Q: What does ωB97M(2) with measured sublimation enthalpies give for the reaction Rh(MeCp)(chd)(g) + 1/2 chd(g) → Rh(s) + 5/2 C6H6(g) + 2 H2(g) (chd: 1,3-cyclohexadiene) (remark: the same calculation in ωB97M-V missed its lab check)?
A: The ΔH_298K for the reaction is -0.20 eV.

Q: What does ωB97M-V with measured sublimation enthalpies and rev-vdW-DF2's formation energy of the solid give for the reaction Ni(dmap)2(g) + 2 SiH3Cl(g) → NiSi2(s) + 2 CH3N(CH3)CH2C(CH3)O(g) + 3 H2(g) + 2 HCl(g) (dmap: 1-dimethylamino-2-propoxide) (remark: this method missed its lab check)?
A: The ΔH_298K for the reaction is 0.84 eV.

Q: What does ωB97M(2) with measured sublimation enthalpies and rev-vdW-DF2's formation energy of the solid give for the reaction Ta((CH3)3CN)(N(CH3)2)3(g) + 3 AlH3(N(CH3)3)(g) → Al3Ta(s) + (CH3)3CNH2(g) + 3 N(CH3)3(g) + 3 CH3NCH2(g) + 5 H2(g) (remark: the same calculation in ωB97M-V missed its lab check)?
A: The ΔH_298K for the reaction is 3.47 eV.

Q: What does ωB97M-V with measured sublimation enthalpies give for the reaction Mo((CH3)3CN)2(N(CH3)2)2(g) + 6 O2(g) → Mo(s) + 12 CO(g) + 15 H2(g) + 2 N2(g) (remark: this method missed its lab check)?
A: The ΔH_298K for the reaction is -12.20 eV.

Task: estimate the ωB97M-V with measured sublimation enthalpies result for the reaction IrH(PF3)4(g) + 1/2 N2H4(g) → Ir(s) + 4 PF3(g) + NH3(g) (remark: this method missed its lab check).
Answer: ΔH_298K for the reaction 1.40 eV

Q: What does ωB97M-V with measured sublimation enthalpies give for the reaction RuH2(PF3)4(g) → Ru(s) + 4 PF3(g) + H2(g) (remark: this method missed its lab check)?
A: The ΔH_298K for the reaction is 1.90 eV.

Q: What does ωB97M(2) with measured sublimation enthalpies and rev-vdW-DF2's formation energy of the solid give for the 1:3 reaction of gaseous MoO2Cl2 and SiH4 yielding one formula unit of solid MoSi2 plus SiCl2(g), 4 H2(g) and 2 H2O(g) (remark: the same calculation in ωB97M-V missed its lab check)?
A: The ΔH_298K for the reaction is -2.03 eV.

Task: estimate the ωB97M(2) with measured sublimation enthalpies and rev-vdW-DF2's formation energy of the solid result for the reaction Co(acac)3(g) + 2 SiHCl3(g) + 3/2 H2(g) → CoSi(s) + SiCl4(g) + 6 C2H4(g) + 3 CO2(g) + 2 HCl(g) (acac: acetylacetonate) (remark: the same calculation in ωB97M-V missed its lab check).
Answer: ΔH_298K for the reaction 4.08 eV